DFT results

At the DFT-PBEsol level, NaMgVO4 in Cmcm shows a density of 3.233 g/cm³, a mean distance to the nearest neighbour of 1.825 Å, a lattice constant a of 5.599 Å, a lattice constant b of 8.808 Å, a lattice constant c of 6.758 Å and a mean distance from the Mg site to its 2 nearest neighbours of 2.034 Å.